First-principles data

HSEsol run on alpha-MnSO4 finished: calculated band gap = 5.90 eV
r2SCAN+D3 run on TaCl3 (C2/m, monoclinic) finished: formation energy = -1.48 eV per atom [measured: TaCl3 (phase not stated): formation enthalpy -130.5 kcal/mol (298 K)]